Computed values

- TlAgPdBr$_{6}$ (R3): HSE computed minimum direct band gap 1.17 eV
- CaAlGeH (P4/nmm): HSE computed minimum direct band gap 0.17 eV
- TlBiF$_{4}$ (P4/mmm): HSE computed minimum direct band gap 5.05 eV
- Li$_{2}$Fe$_{5}$F$_{12}$ (C2/m): GGA-PBE computed minimum direct band gap 0.56 eV
- LiAgO$_{2}$ (P4$_{2}$/mmc): r²SCAN computed minimum direct band gap 1.48 eV
- SrLa$_{2}$Al$_{2}$O$_{7}$ (I4mm): r2SCANh computed minimum direct band gap 4.41 eV, calculated density 6.20 g cm⁻³, E$_{hull}$ (compound itself excluded from the hull) 4 meV atom⁻¹
- CsNaAs$_{2}$O$_{6}$ (C2): HSE computed minimum direct band gap 5.52 eV
- SrCaF$_{4}$ (P4/mmm): r²SCAN computed minimum direct band gap 7.64 eV